Simulation summary

tetragonal Mg2ZnO3 (No. 139), +4.5% shear deformation between [001] and [110]; DFT-LDA; energy relative to the unstrained cell 7.573 meV/atom; shear stress 5.777 GPa
B3As2Sb (P3m1), -1.6% uniaxial strain along [0001]; MACE-MPA-0 (machine-learned potential); energy relative to the unstrained cell 2.735 meV/atom; uniaxial stress, positive in tension -3.560 GPa
pyrochlore La2Ti2O7 (Fd-3m), +1% uniaxial strain along [110]; DFT-LDA; energy relative to the unstrained cell 1.009 meV/atom; uniaxial stress, positive in tension 2.571 GPa
tetragonal lithium hydroxide (No. 129), under biaxial strain of -1% in the (001) plane; PET-OMat-S+D3(BJ) (machine-learned potential); energy relative to the unstrained cell 0.596 meV/atom; mean in-plane stress, positive in tension -1.066 GPa